LaAgAuGa₂ (No. 129) (constrained to the LaRhAuGa₂ lattice) was studied in HSE06, where its electronic density of states near the Fermi level (within about 0.2 eV) equals 0.495 states/eV per atom. Ta₄RhSn (No. 97) was studied in SOGGA11, where its electronic density of states near the Fermi level (within about 0.2 eV) equals 0.870 states/eV per atom. Mg₄LaGe₃ (No. 123) was studied in PBEsol, where its electronic density of states near the Fermi level (within about 0.2 eV) equals 0.335 states/eV per atom, its Hill shear modulus equals 31.55 GPa, its aggregate Young's modulus Y (VRH) equals 80.38 GPa, its elastic stiffness constant C11 equals 117.0 GPa, its elastic stiffness constant C12 equals 22.69 GPa and its elastic stiffness constant C13 equals 40.02 GPa. Nb₄InGaC₂ (No. 187) (-2.4% (0001) biaxial strain, out-of-plane dimension fixed) was studied in optB88-vdW, where its electronic density of states near the Fermi level (within about 0.2 eV) equals 0.439 states/eV per atom. Within HSEsol, ZrHf3Si3Ge (Pm) (on the lattice of ZrTi3Si3Ge) is found to have an electronic density of states near the Fermi level (within about 0.2 eV) of 0.186 states/eV per atom. Within vdW-DF3-opt1, W₆PtRh (No. 123) is found to have an electronic density of states near the Fermi level (within about 0.2 eV) of 0.909 states/eV per atom. Within TM, CoNiGa₂ (No. 6) is found to have an electronic density of states near the Fermi level (within about 0.2 eV) of 0.506 states/eV per atom and an average Fermi velocity of 4.055 10⁵ m/s. Within LDA, As2Te3 (R-3c) is found to have an electronic density of states near the Fermi level (within about 0.2 eV) of 0.171 states/eV per atom.